Computed values

With r2SCAN on an unrelaxed geometry taken from a crystal, we obtain for gaseous FeMn(acac)3(hfac)2 (from the crystal with space group P-1, 2 formula units per primitive cell, an ordered model of a disordered crystal) an E(S = 3) − E(S = 5) of 72 kJ mol⁻¹, an energy of the broken-symmetry S = 2 state relative to the S = 5 state of 73.0 kJ/mol, an E(S = 4) − E(S = 5) of 74 kJ mol⁻¹, an energy of the broken-symmetry S = 0 state relative to the S = 5 state of 270.0 kJ/mol, an E(S = 1) − E(S = 5) of 274 kJ mol⁻¹ and an E(S = 0) − E(S = 5) of 439 kJ mol⁻¹.